First-principles data

rock-salt TiN in Fm-3m
functional: r2SCAN
interband ε$_{2}$ averaged over 800–2500 nm: 8.3

Pd$_{8}$In$_{2}$Se in Immm
functional: r2SCAN
interband ε$_{2}$ averaged over 800–2500 nm: 35

La$_{2}$IrPt$_{3}$Si$_{4}$ in P-4m2
functional: r2SCAN
interband ε$_{2}$ averaged over 800–2500 nm: 24

ScNb in P2$_{1}$/m
functional: r2SCAN
interband ε$_{2}$ averaged over 800–2500 nm: 42

VCrCoIr in Pmmm
functional: r2SCAN
interband ε$_{2}$ averaged over 800–2500 nm: 50

Y3Mg2In4 in C2/m
functional: r2SCAN
interband ε$_{2}$ averaged over 800–2500 nm: 27

CrMn$_{2}$SbN in P4/mmm
functional: r2SCAN
interband ε$_{2}$ averaged over 800–2500 nm: 22

VMnRuAl in P4mm
functional: r2SCAN
interband ε$_{2}$ averaged over 800–2500 nm: 22

Au$_{2}$Zn$_{3}$ in Cmcm
functional: r2SCAN
interband ε$_{2}$ averaged over 800–2500 nm: 41

BaCaAgZn in F-43m
functional: r2SCAN
interband ε$_{2}$ averaged over 800–2500 nm: 27

Sc2AlB6 in P6/mmm
functional: r2SCAN
interband ε$_{2}$ averaged over 800–2500 nm: 24

HfTa$_{2}$Si in Cmcm
functional: r2SCAN
interband ε$_{2}$ averaged over 800–2500 nm: 36

Ti3Nb2B6 in Cmmm
functional: r2SCAN
interband ε$_{2}$ averaged over 800–2500 nm: 26

CaLaNi6Pd2B2 in P6/mmm
functional: r2SCAN
interband ε$_{2}$ averaged over 800–2500 nm: 41

Ca$_{2}$Au$_{2}$Sb in Immm
functional: r2SCAN+rVV10
interband ε$_{2}$ averaged over 800–2500 nm: 13

Pd2Si in P-62m
functional: r2SCAN
interband ε$_{2}$ averaged over 800–2500 nm: 19